Simulation summary

Compound  Space group  Case  Functional  Remark  Result
Si(100)-(2×1), with one F on each dimer atom  -  one impact of a neutral 50 eV Ar atom, incident at 55° from the normal, on a line that passes 1.84 Å from F 1.5 Å above the top and 1.23 Å from F 1.5 Å above the top, slab at 0 K, depths below the host's highest atom, negative above it  r²SCAN molecular dynamics  one trajectory, not a mean  distance from the projectile to the nearest atom at 26.2 fs 2.20 Å; distance from the projectile to the nearest atom at 30.5 fs 1.99 Å; distance from the projectile to the nearest atom at 42.4 fs 1.60 Å; distance from the projectile to the nearest atom at 53.2 fs 2.26 Å; distance from the projectile to the nearest atom at 107.4 fs 2.55 Å; distance from the projectile to the nearest atom at 257 fs 3.28 Å
manganese diffusion along the (10-12)[1-210] symmetric tilt grain boundary in hexagonal close-packed ruthenium  -  -  RPBE  the same calculation in r2SCAN missed its lab check  migration energy of the Mn–vacancy pair on Ru sites along [1-210] 2.22 eV; migration energy of the Mn–vacancy pair on Ru sites along [10-1-1] 2.51 eV; barrier to manganese migration by an interstitial or interstitialcy mechanism along [1-210] 0.67 eV
gas-phase abstraction Ir(Me-amd)(CO)2 + NH2 → Ir(CH3NC(CH2)NCH3)(CO)2 + NH3  -  Me-amd: N,N'-dimethylacetamidinate  PW6B95-D3(BJ)//ωB97X-D3(BJ)  the same calculation in ωB97M-V missed its lab check on activation energies  298 K activation enthalpy for the doublet channel measured from the separated-reactant asymptote 19.5 kJ/mol
the gas-phase protolysis CuCl + CH3CH2OH → Cu(CH3CH2O) + HCl  -  -  collision-limit rate theory on PBE0-D3(BJ)//ωB97X-D3(BJ)  the same calculation in ωB97M-V missed its lab check on rates; no saddle was found, and the real rate may be far lower; the pair may be trapped as a complex  log10 rate constant (upper bound, cm3 molecule-1 s-1, 100 °C, high-P limit) -26.9; log10 rate constant (upper bound, cm3 molecule-1 s-1, 200 °C, high-P limit) -23.2; log10 rate constant (upper bound, cm3 molecule-1 s-1, 300 °C, high-P limit) -20.7; log10 rate constant (upper bound, cm3 molecule-1 s-1, 400 °C, high-P limit) -19.0
amorphous mixed oxide of indium, gallium and zinc in the atomic proportions 2:1:1  -  Ga atom (with a share of the trapped electrons; neighbours O at 1.85, 1.90 and 1.90 Å; nearest metal Ga at 2.43 Å; 1.11 Å from the defect) at an O vacancy (charge 0; the missing O was bonded to 1 In and 2 Ga; nearest metals Ga at 1.1 Å, Ga at 1.7 Å, In at 2.6 Å, In at 3.0 Å and Zn at 3.3 Å)  DFT (r2SCAN)  a learned potential made the glass  sphere-projected s population difference for the same atom (defective minus defect-free) 0.14
Si dangling bond (backed by three O) with added OH near the interface of SiO2 on Si(001) (model 2)  -  2.6 Å deep in a-SiO2, measured from interface 1  DFT (r2SCAN)  one site in one model; its depth differs with its charge; this method missed its lab check  length of the O-H bond, charge 0 0.964 Å; ω_e of the O-H stretch, charge state 0 3744 1/cm; anharmonic O–H stretch-mode frequency at charge state 0 3546 1/cm; harmonic O–²H stretching frequency, charge state 0 2726 1/cm; anharmonically corrected O-D stretch wavenumber for charge state 0 2621 1/cm
wurtzite aluminum nitride  -  boron substituting for aluminum  hybrid DFT (HSE06)  -  nearest-neighbour B–N distance, charge state +1 1.53 Å; displacement of B from the lattice site in charge state +1 0.48 Å
molybdenite (molybdenum disulphide)  P6_3/mmc  complex of carbon substituting for sulfur and phosphorus substituting for sulfur, 2H polytype, at the measured lattice, charge -1, atom: C with 3 Mo at 2.01 Å and 1 P at 2.10 Å, part of the defect  PBEsol ΔSCF on r²SCAN geometries  such values missed their lab check  ΔE_B(C 1s) relative to C_S (q = -2) 1.66 eV
SiH3-SiH3 as a silicon cluster model, Si-Si bond oxidized by H2O2(aq)  -  [etchant] = 1 mol/L, no additional explicit waters, single-step oxidation  ωB97M-V/C-PCM//B3LYP-D4  this method missed its lab check  Gibbs free energy barrier at 25 °C (largest rise from the reactants or any preceding minimum) 170.6 kJ/mol; log10(k_Eyring/s⁻¹) per bond at 25 °C with 1 mol/L etchant -17.1
reaction Rh(EtCp)(cod)* → Rh(cyclo[CH2CH2CHCHCH2CHCHCH])(EtCp)* + H* on Rh(111) precovered with 5.7 NH per nm²  -  1.57 nm² cell, cod: 1,5-cyclooctadiene  optB88-vdW//rev-vdW-DF2  the same calculation in rev-vdW-DF2 missed its lab check on clean surfaces' barriers; any barrier to entering the layer is left out  transition-state energy referenced to the vapour-phase reactant -0.01 eV
clean Ir(111)  -  band of the bend of CH bonded to two C, Ir and Pt (mixed with the bend of CH bonded to two C and Pt; twist of CH2 bonded to C and Ir; the 2nd highest in wavenumber of 5 such; one mode per cell) at the reacting site after the step Pt(MeCp)Me3 → C9H15Pt* + H* (Pt(MeCp)Me3 dissociates at a C-H bond of the ring's methyl), supercell cross-section 1.0 nm²  r²SCAN+rVV10  the product may have lower forms  participation of the named motion in the band 43 %
W adatom on freestanding monolayer 2H-WS2 under 4% biaxial tensile strain  -  -  r²SCAN+rVV10 + SOC  the adatom has sunk in, nearly as a split interstitial; the same atoms are lower as another defect; such values missed their lab check  donor level (+1/0) above E_v -0.14 eV; donor level (+1/0) below E_c 1.13 eV; defect level ε(+1/0) with respect to the vacuum level -5.82 eV; acceptor level (0/-1) above E_v 1.20 eV; acceptor level (0/-1) below E_c -0.21 eV; defect level ε(0/-1) with respect to the vacuum level -4.47 eV
amorphous In-Zn oxide (In:Zn = 5:1)  -  In atom (bonded to 6 O; 3.87 Å from the defect) at an O vacancy with one H 4.1 Å away (charge +1; as H on metal; the missing O was bonded to 4 In; the metals nearest to the vacant site are In at 2.2 Å, In at 2.3 Å, In at 2.5 Å, In at 2.7 Å and Zn at 2.9 Å)  DFT (r2SCAN)  not checked against measurements; a learned potential made the glass; without the cell's charged background, about 0.2 eV higher per unit of positive charge; with the core hole its sign may differ  initial-state In 1s core-level shift (CLS) from the mean In binding energy in the defect-free film -0.06 eV; initial-state In 1s core-level shift (CLS) from the same atom's binding energy in the pristine structure -0.17 eV
gaseous CoCl2(NCMe)  -  name: (acetonitrile)dichlorocobalt  G0W0@ωB97X-D3(BJ)//ωB97X-D3(BJ)  not checked against measurements  negative of the energy of occupied level 7 relative to vacuum, counted from the highest, degenerate levels grouped 11.3 eV; negative of the energy of occupied level 8 relative to vacuum, counted from the highest, degenerate levels grouped 11.4 eV; negative of the energy of occupied level 9 relative to vacuum, counted from the highest, degenerate levels grouped 11.5 eV; negative of the energy of occupied level 10 relative to vacuum, counted from the highest, degenerate levels grouped 11.7 eV; negative of the energy of occupied level 11 relative to vacuum, counted from the highest, degenerate levels grouped 12.6 eV; negative of the energy of occupied level 12 relative to vacuum, counted from the highest, degenerate levels grouped 12.8 eV
amorphous InGaO_x (In/Ga = 1/5)  -  O atom (bonded to 2 Ga at 1.79 to 1.82 Å), melt-quench model no. 5, without defects  DFT (r2SCAN)  such values missed their lab check; a learned potential made the glass; the sign means little, as η is near 1  ¹⁷O NMR quadrupolar coupling parameter C_Q 4.77 MHz; quadrupole asymmetry parameter η 0.95
Al2SbAs  P-4m2  cobalt substituting for aluminum, alloy with ordered site occupancies  DD-RSH-CAM  this method missed its lab check  most positive stable charge state 0.00 e; lower limit of the stable charge states -1 e